Calculated properties

transition-state theory on rev-vdW-DF2//r²SCAN+rVV10 (no better than guessing on published processes) run on (100)-oriented Si substrate (2×1, every dimer atom bonded to one H) relative to an amorphous SiO₂ substrate (4.1 OH/nm²), initial uptake of SiH4 with no inhibitor, precursor at 10 Pa (remark: this method missed its lab check on sticking probabilities; first steps on ideal surfaces, not a film's selectivity; one patch of a glass that a learned potential made; the slab has a lower form; this approach missed its lab check on selectivity) finished: log10 uptake rate ratio (H-terminated Si/SiO₂) at 400 °C = -5.8, log10 uptake rate ratio (H-terminated Si/SiO₂) at 500 °C = -4.8, log10 uptake rate ratio (H-terminated Si/SiO₂) at 600 °C = -4.5